Formula & Symmetry & System & Method & Remark & Result \\
\hline
HfNbVTiO8 & Pmmm & - & r2SCAN & - & net magnetic moment μ 0.1 μB/atom \\
Si$_2$GeSn & P$\bar{4}$m2 & biaxially strained by +2.4% in the (001) plane & LAK & without LO-TO splitting & ω$_{max}$(Γ) 370 cm^-1 \\
vacancy-ordered double perovskite cesium chlorostannate & - & lattice fixed to that of Tl$_2$SnCl$_6$ & PBE & - & mean nearest-neighbor separation 2.726 Å; Cs-site bond length averaged over the 12 nearest neighbours 3.634 Å \\
Ga$_3$O$_4$ & Fd$\bar{3}$m & - & PBE & - & mean density of states in a window of roughly ±0.4 eV centred on E$_F$ 0.204 states/eV per atom \\
VSe2 & - & sheet, +1% biaxial strain in its plane & PBE & - & valence band maximum below the vacuum level 5.6 eV \\
MgNiO2 & R-3m & +1.2% biaxial strain in the (0001) plane & PBEsol & - & volume per atom 9 Å3/atom \\
Ag3CuCo2Sn2 & Amm2 & -3% uniaxial strain along [100] & PBEsol & - & maximum first-shell bond length around cobalt 2.833 Å; average strain perpendicular to the loading direction 0.936 % \\
Ga$_4$Se$_3$S & P3m1 & +1% uniaxial strain parallel to [1$\bar{1}$00] & PBE+D3(BJ) & - & average strain perpendicular to the loading direction -0.242 % \\
colquiriite-type LiCaCrF$_6$ & - & - & PET-OMat-S+D3(BJ) (machine-learned potential) & - & volume per atom 13 Å3/atom \\
GaAlP2 & P3m1 & on the lattice of GaAlAs2 & PBE & - & modulus of rigidity (Hill average) 42.62 GPa; E$_{VRH}$ 96.33 GPa; c$_{11}$ 105.1 GPa; c$_{12}$ 17.42 GPa; c$_{13}$ 7.63 GPa \\
Ta$_6$AlSiC$_4$ & P$\bar{6}$m2 & - & PET-OMat-S (machine-learned potential) & - & formation energy -0.6 eV per atom \\
ZrPtSe$_4$ & P2/c & biaxially strained by -1% in the (100) plane & HSE06@PBE & - & calculated direct gap E$_g$,dir 0.941 eV \\
Al$_4$PAs$_3$ & P$\bar{4}$3m & - & PET-OMat-S (machine-learned potential) & - & Vickers hardness predicted by an empirical model 6.235 GPa; polycrystalline longitudinal sound velocity 6.169 km s⁻¹; transverse sound velocity v$_t$ of the polycrystalline aggregate 3.535 km s⁻¹; Debye temperature from elastic constants 412.0 K \\
TiTaNbC$_3$ & I4mm & under uniaxial strain of +1% in the [110] direction, other dimensions fixed & r2SCAN+rVV10 & - & mean density of states in a window of roughly ±0.2 eV centred on E$_F$ 0.319 states/eV per atom \\
ZrTiSi$_2$ & P2$_1$/m & - & MACE-MPA-0 (machine-learned potential) & - & softest optical mode frequency at q = 0 (negative if unstable) 132.9 cm^-1 \\
AgCu$_3$Ni$_2$Sn$_2$ & Amm2 & - & LAK & - & mean density of states in a window of roughly ±0.2 eV centred on E$_F$ 0.428 states/eV per atom \\